According to WC, a Ge<sub>3</sub>Si(10-10) slab (space group P6<sub>3</sub>mc, no. 186) (slab thickness 3.4 Å, H-passivated) has an electron affinity of 2.94 eV.
At the PBEsol level, a Cd<sub>2</sub>SSe(11-20) slab (space group P3m1, no. 156) (6.3 Å thick layer) shows an electron affinity of 4.07 eV.
As measured, ZrO2 (phase not stated) has an electron affinity of 2.5 eV. According to PBE0@PBE, a (010) slab of baddeleyite (zirconia) (7.8 Å thick layer) has an electron affinity of 0.94 eV.
According to revPBE, an YSc<sub>2</sub>AlN<sub>4</sub>(010) slab (space group Cm, no. 8) (7.9 Å thick layer) has an electron affinity of 2.31 eV.